{"compound": "MnCo", "space_group": "Pmma", "system": "under 8 GPa pressure", "method": "SOGGA", "density of states within about 0.2 eV of the Fermi level [states/eV per atom]": 0.935, "mean Fermi velocity [10⁵ m/s]": 2.878}
{"compound": "Ca3Ti2O7", "space_group": "I4/mmm", "method": "SevenNet-0+D3(BJ) (machine-learned potential)", "formation energy [eV/atom]": -3.21, "measured": "Ca3Ti2O7 (Cmc21): formation enthalpy -3999.1 kJ/mol (298 K)"}